According to DFT-HSE06, Na2PdH4 (space group I4/mmm) has a theoretical band gap of 3.5 eV.
At the DFT-r2SCAN level, YAsO₃ (space group P2₁/c) shows a theoretical band gap of 4.3 eV.
According to DFT-HSE06, thortveitite (Sc2Si2O7) (space group C2/m) has a theoretical band gap of 6.4 eV.
At the DD-RSH-CAM with spin-orbit coupling level, NaCuAl₂Te₄ (sodium copper aluminum telluride) (space group Pmn2₁) shows a theoretical band gap of 2.1 eV.
According to DFT-HSE06, Ge₄SbPTe₄ (space group R3m) has a theoretical band gap of 0.2 eV.
According to DFT-HSE06, K₂SnSi₃O₉·H₂O (space group P2₁/c) has a theoretical band gap of 6.0 eV.
According to G0W0 with spin-orbit coupling, Li₅SbO₅ (space group C2/m) has a theoretical band gap of 6.1 eV.
At the r2SCAN+rVV10 level, KCd₂AlTe₄ (potassium cadmium aluminum telluride) (space group I-42m) shows a theoretical band gap of 0.6 eV.
According to DFT-HSE06, RuBO₃ (space group R-3c) has a theoretical band gap of 2.3 eV.
At the DFT-r2SCAN level, NiSc₄N₄ (nickel scandium nitride) (space group I4/mmm) shows a theoretical band gap of 0.0 eV.
According to r2SCAN+rVV10, Nd₂BiO₂ (neodymium bismuth oxide) (space group P-3m1) (remark: 4f levels left out) has a theoretical band gap of 0.0 eV.
At the DFT-r2SCAN level, Zr3AlC2 MAX phase (space group P63/mmc) shows a theoretical band gap of 0.0 eV.